r²SCAN gives interstitial O in amorphous In-Ga-Zn-O with an In:Ga:Zn atomic ratio of 2:3:1 (site with a peroxide local minimum at q = 0, O–cation distances 2.10 Å (In) and 2.13 Å (In) at one end, 1.91 Å (Ga) and 2.33 Å (In) at the other) (remark: a learned potential made the glass; not checked against measurements, and a related check on crystals missed; a single hole may be bound too weakly; one site in one model; a lower form of another sort isn't counted) a transition level below conduction band (0/-1) of 0.75 eV, a transition level below conduction band (-1/-2) of 1.09 eV, a transition level above valence band (0/-1) of 0.87 eV and a transition level above valence band (-1/-2) of 0.53 eV.

r²SCAN predicts that an O vacancy with added 2 F near the interface of amorphous HfO2 on amorphous SiO2 (0.3 Å into the amorphous HfO2 from interface 1) (remark: one site in one model; a lower structure may be missing; not checked against measurements) has a binding energy (positive if bound) relative to 2 separate atoms of interstitial F 4.8 Å into the amorphous SiO2 (Fermi level at the VBM of amorphous HfO2) of 3.47 eV and a binding energy (positive if bound) relative to 2 separate atoms of interstitial F 4.8 Å into the amorphous SiO2 (Fermi level at mid-gap of amorphous HfO2) of 5.64 eV.

rev-vdW-DF2//r²SCAN+rVV10 predicts that the Mo(CO)6 + bare rutile TiO2(110) system (coverage 0.87 × 10¹⁴ cm⁻², molecular state) (remark: not checked against measurements; depends on the slab's thickness) has an adsorption energy (negative if bound) of -0.65 eV.

r²SCAN predicts that an O atom (bonded to 3 Ga; 2.86 Å from the defect) at interstitial H (charge -1; as H on metal; nearest metals Ga at 1.6 Å, Ga at 2.1 Å, Ga at 3.0 Å, Ga at 3.1 Å and Zn at 3.3 Å) in gallium zinc oxide (amorphous, 5 Ga per 1 Zn) (remark: such values missed their lab check; a learned potential made the glass; usually not the lowest form at this charge; includes a lasting rearrangement of the glass) has a quadrupole coupling C_Q of ¹⁷O of 6.06 MHz and a field-gradient asymmetry η of 0.21.